DFT-PBEsol gives monoclinic Ba3SrS2H4 (space group Cm) a polycrystalline longitudinal sound velocity of 4.115 km/s, a transverse acoustic velocity v_T in polycrystalline form of 2.326 km/s and a Θ_D (elastic) of 267.8 K.

PET-OMat-S (machine-learned potential) predicts that A15 W3Si has a polycrystalline longitudinal sound velocity of 5.507 km/s, a transverse acoustic velocity v_T in polycrystalline form of 3.084 km/s and a Θ_D (elastic) of 413.1 K.